Formula  Symmetry  System  Method  Result
tetragonal ruthenium platinum nickel nitride Ru₂PtNiN  P4/mmm  at 10 GPa  r2SCAN  density of states within about 0.2 eV of the Fermi level 1.151 states/eV per atom; shear modulus (Hill average) 117.0 GPa; Young's modulus (Hill average) 314.0 GPa; elastic constant C11 573.5 GPa; elastic constant C12 237.4 GPa; elastic constant C13 231.5 GPa
orthorhombic In₂Se (indium(I) selenide)  Fmm2  -  rev-vdW-DF2  density of states within about 0.2 eV of the Fermi level 0.258 states/eV per atom; mean Fermi velocity 6.659 10⁵ m/s